DFT results

Crystal, Space group, System, Method, Remark, Result
MgCu3S2Se2, No. 156, "Ga dopant on a Mg site (Ga_{Mg}), substitution level 1/4", GGA-PBEsol, -, DOS near EF (about ±0.4 eV) 0.550 states/eV per atom
HfTiW4, No. 216, "Nb dopant on a W site (Nb_{W}), with 6.25% niobium", RPBE, -, DOS near EF (about ±0.4 eV) 0.517 states/eV per atom
GeSiCSn, P3m1, "B substituting for C, 11.1% B", PBE+D3(BJ), -, DOS near EF (about ±0.4 eV) 0.093 states/eV per atom
Co2NiPtSi8, No. 139, -, SCAN, doubtful, DOS near EF (about ±0.4 eV) 0.217 states/eV per atom
Ru, -, -, r²SCAN, -, DOS near EF (about ±0.4 eV) 0.737 states/eV per atom
Heusler LuAu2In, -, "Pb dopant on an In site (Pb_{In}), substitution level 1/8", GGA-PBEsol, -, DOS near EF (about ±0.4 eV) 0.348 states/eV per atom
Al5Ga7C3, No. 1, -, GGA-PBEsol, -, DOS near EF (about ±0.4 eV) 0.268 states/eV per atom
BaZrAg2Sb4, No. 99, "Hf dopant on a Zr site (Hf_{Zr}), substitution level 1/4", GGA-PBEsol, doubtful, DOS near EF (about ±0.4 eV) 0.361 states/eV per atom
BaSrBi6, No. 123, "Lu dopant on a Ba site (Lu_{Ba}), substitution level 1/4", GGA-PBEsol, -, DOS near EF (about ±0.4 eV) 0.549 states/eV per atom
γ''-FeN, -, -, GGA-PBE, -, DOS near EF (about ±0.4 eV) 0.642 states/eV per atom
HfWO5, Pm, "Cl substituting for O (site 5 of 5), 1 in 20", LDA, -, DOS near EF (about ±0.4 eV) 0.074 states/eV per atom
In3SbBi2, No. 156, "Ge dopant on an In site (Ge_{In}) (next to 1 Bi and 3 Sb), with 16.7% germanium", GGA-PBEsol, -, DOS near EF (about ±0.4 eV) 0.186 states/eV per atom
CdSn5O6, Pmm2, "neutral Sn vacancy (site 3 of 3), 24-atom cell", LDA, -, DOS near EF (about ±0.4 eV) 0.159 states/eV per atom
Ta2VC3, P-3m1, "neutral Ta-on-V antisite, 24-atom cell", GGA-PBE, -, DOS near EF (about ±0.4 eV) 0.389 states/eV per atom
Sn2Si3CGe4, No. 44, "In dopant on a Si site (In_{Si}) (site 3 of 3), substitution level 1/9", optB86b-vdW, -, DOS near EF (about ±0.4 eV) 0.182 states/eV per atom
Li2IrGa, No. 216, -, r²SCAN, -, DOS near EF (about ±0.4 eV) 0.272 states/eV per atom
B27 TiSi, -, "neutral Ti monovacancy (V_{Ti}), 32-atom host supercell", GGA-PBEsol, -, DOS near EF (about ±0.4 eV) 0.483 states/eV per atom
LiRuIn2, No. 225, -, LDA, -, DOS near EF (about ±0.4 eV) 0.468 states/eV per atom
AgAl, P-6m2, "Pd substituting for Ag, 8.33% Pd", GGA-PBE, -, DOS near EF (about ±0.4 eV) 0.257 states/eV per atom
Co2Cu, No. 139, -, r²SCAN, -, DOS near EF (about ±0.4 eV) 0.754 states/eV per atom; spin polarization ratio near the Fermi energy -62.25 %; largest local magnetic moment (spin contribution) 1.881 μ_B
MgAlB4, Immm, "Cd substituting for Al, 1 in 4", LDA, -, DOS near EF (about ±0.4 eV) 0.169 states/eV per atom
ZrCu2Cd, Fm-3m, "Au substituting for Cu, 1 in 16", GGA-PBEsol, -, DOS near EF (about ±0.4 eV) 0.401 states/eV per atom
ZrPtSi2, No. 51, -, GGA-PBE, -, DOS near EF (about ±0.4 eV) 0.512 states/eV per atom
cubic Laves phase YIr2, -, "Hf dopant on an Y site (Hf_{Y}), substitution level 1/8", r²SCAN, -, DOS near EF (about ±0.4 eV) 0.712 states/eV per atom
SiSn, No. 1, -, GGA-PBE, -, DOS near EF (about ±0.4 eV) 0.090 states/eV per atom
rock-salt SnAs, No. 225, "Ge dopant on an As site (Ge_{As}), substitution level 1/16", LDA, -, DOS near EF (about ±0.4 eV) 0.356 states/eV per atom
CoIr, No. 12, -, GGA-PBE, -, DOS near EF (about ±0.4 eV) 1.284 states/eV per atom; spin polarization ratio near the Fermi energy -6.06 %; largest local magnetic moment (spin contribution) 1.484 μ_B; polarization-averaged intraband plasma energy 5.511 eV; ⟨ρλ⟩ (orientational average) 5.919 10⁻¹⁶ Ω m²; enthalpy of mixing ΔH_mix with respect to pure P63/mmc cobalt and P63/mmc iridium -32.91 meV per atom
ZrW2, Fd-3m, -, GGA-PBEsol, -, DOS near EF (about ±0.4 eV) 0.490 states/eV per atom
IrPtNi2Si4, Pm, "Ag substituting for Ni (site 2 of 2), 1 in 8", r²SCAN, -, DOS near EF (about ±0.4 eV) 0.265 states/eV per atom
MnFeCoSi, F-43m, "neutral Mn-on-Co antisite, 32-atom cell", LDA, -, DOS near EF (about ±0.4 eV) 1.011 states/eV per atom; spin polarization ratio near the Fermi energy 17.56 %; total magnetic moment per cell 27.35 μ_B; largest local magnetic moment (spin contribution) 2.328 μ_B
ScMnO3, P63cm, "Y substituting for Sc (site 1 of 2), 1 in 6", LDA, -, DOS near EF (about ±0.4 eV) 0.155 states/eV per atom; spin polarization ratio near the Fermi energy -9.82 %; total magnetic moment per cell 22.57 μ_B; largest local magnetic moment (spin contribution) 3.428 μ_B
CoNi3Si8, No. 221, "neutral antisite Ni on the Si sublattice (Ni_{Si}), 24-atom host supercell", GGA-PBEsol, -, DOS near EF (about ±0.4 eV) 0.316 states/eV per atom